First-principles data

We ran r²SCAN+D3(BJ) on VSnS3Te (space group No. 156) and found that its a-axis lattice constant is 3.585 angstrom and its lattice parameter c is 12.28 angstrom. When gold incorporated on the platinum sublattice (AuPt) (site 2 of 3) in BaPt2P3 (space group No. 14) (1 in 8) is calculated with r²SCAN, the a-axis lattice constant is 8.421 angstrom, the unit cell dimension b is 5.805 angstrom, the lattice parameter c is 11.72 angstrom, the average bond length at the dopant site (4 nearest neighbors) is 2.480 angstrom and the per-atom volume change ΔV/V_0 is 0.787 %. We ran r²SCAN on Au substituting for Pt in Hf5Co2Pt (space group Fmmm) (1 in 4) and found that its a-axis lattice constant is 9.067 angstrom, its unit cell dimension b is 9.756 angstrom, its lattice parameter c is 13.06 angstrom, its average bond length at the dopant site (10 nearest neighbors) is 2.965 angstrom and its per-atom volume change ΔV/V_0 is 0.471 %. When Fe4Pt5Ni (space group No. 123) is calculated with r²SCAN, the a-axis lattice constant is 2.726 angstrom and the lattice parameter c is 18.49 angstrom. When iron incorporated on the indium sublattice (FeIn) (site 2 of 2) in Y9In3N2 (space group No. 164) (1 in 6) is calculated with r²SCAN, the a-axis lattice constant is 6.828 angstrom, the lattice parameter c is 8.385 angstrom, the average bond length at the dopant site (12 nearest neighbors) is 3.391 angstrom and the per-atom volume change ΔV/V_0 is -0.501 %. We ran r²SCAN on cadmium incorporated on the niobium sublattice (CdNb) (site 3 of 3) in BaNb7O9 (space group No. 123) (7.14% Cd) and found that its a-axis lattice constant is 4.204 angstrom, its lattice parameter c is 12.55 angstrom, its average bond length at the dopant site (4 nearest neighbors) is 2.341 angstrom and its per-atom volume change ΔV/V_0 is 1.037 %. When FrCu3S2 (space group No. 164) is calculated with r²SCAN, the a-axis lattice constant is 5.347 angstrom and the lattice parameter c is 6.867 angstrom. When nickel incorporated on the zirconium sublattice (NiZr) in zirconium trisulfide (ZrS3) (space group No. 11) (1 in 8) is calculated with r²SCAN+rVV10, the a-axis lattice constant is 5.119 angstrom, the unit cell dimension b is 3.627 angstrom, the lattice parameter c is 9.078 angstrom, the average bond length at the dopant site (8 nearest neighbors) is 2.619 angstrom and the per-atom volume change ΔV/V_0 is -0.111 %. When ordered Zr0.625Ti0.375N (space group No. 123) is calculated with r²SCAN, the a-axis lattice constant is 3.171 angstrom and the lattice parameter c is 17.83 angstrom. We ran HSE06 on ZnAlAsSe (space group No. 160) and found that its a-axis lattice constant is 4.018 angstrom, its lattice parameter c is 19.69 angstrom, its ρ is 4.457 g/cm^3, its mean NN distance is 2.439 angstrom and its shortest nearest-neighbor distance is 2.438 angstrom. We ran r²SCAN on gallium incorporated on the aluminum sublattice (GaAl) (next to 8 Al, 2 Cu and 2 Ti) in TiAgCuAl9 (space group No. 99) (1 in 36) and found that its a-axis lattice constant is 3.918 angstrom, its lattice parameter c is 12.20 angstrom, its average bond length at the dopant site (12 nearest neighbors) is 2.804 angstrom and its per-atom volume change ΔV/V_0 is -0.018 %. We ran HSE06+D3 on TiSnSe4 (space group P2/c) and found that its a-axis lattice constant is 6.261 angstrom, its unit cell dimension b is 7.479 angstrom, its lattice parameter c is 6.352 angstrom, its ρ is 5.386 g/cm^3, its mean NN distance is 2.565 angstrom and its angle between the a and c axes of the conventional cell is 90.69 degrees.